trigonal PbGe₇ in P3m1 (under 3 GPa) was studied in GFN1-xTB (tight binding), where its volume equals 25.1 Å³/atom.

Within PBEsol, tetragonal Sr₂ScNbO₆ in P4/mmm is found to have a volume of 13.1 Å³/atom.

Within SevenNet-0 (machine-learned potential), rhombohedral NiAg in R3̄m is found to have a volume of 14.5 Å³/atom.

Within MACE-MPA-0 (machine-learned potential), orthorhombic CdHg₂Te₃ in Imm2 is found to have a volume of 36.9 Å³/atom.

orthorhombic TiSi in Cmmm ((001) in-plane biaxial strain of +1.5%) was studied in LDA, where its volume equals 14.0 Å³/atom.

Within PBEsol, rhombohedral IrNiSi₄ in R3̄m is found to have a volume of 14.2 Å³/atom.

Within PBEsol, tetragonal ScYN₂ in P4/mmm is found to have a volume of 12.8 Å³/atom.

Within MACE-MPA-0+D3(BJ) (machine-learned potential), Sr2BiNbO6 in I4/m is found to have a volume of 15.1 Å³/atom.

Within PBE, tetragonal NbP in I4₁md is found to have a volume of 16.0 Å³/atom.

monoclinic Co₂SbAsS₂ in P2₁ ((001) in-plane biaxial strain of -0.8%) was studied in PET-MAD-S 1.6 (machine-learned potential), where its volume equals 15.4 Å³/atom.

Within rev-vdW-DF2, rhombohedral GeGa₂Te₄ in R3̄m ((0001) in-plane biaxial strain of +2.4%) is found to have a volume of 27.3 Å³/atom.

trigonal GeSi₅ in P3m1 was studied in PBE, where its volume equals 20.9 Å³/atom.